{"formula": "SrPt2Ge", "sg": "R-3m", "xc": "SOGGA", "D(E) averaged from about 0.4 eV below to about 0.4 eV above EF [states/eV per atom]": 0.443}
{"formula": "Au2NiGa", "sg": "I4/mmm", "xc": "SevenNet-l3i5 (machine-learned potential)", "remark": "doubtful: it relaxed to a cell whose proportions differ from the given one's by over 8%", "Hill-averaged shear modulus GH [GPa]": 14.99, "aggregate Young's modulus Y (VRH) [GPa]": 43.34, "elastic stiffness constant C11 [GPa]": 164.2, "elastic stiffness constant C12 [GPa]": 123.0, "elastic stiffness constant C13 [GPa]": 128.1, "elastic stiffness constant C33 [GPa]": 132.6}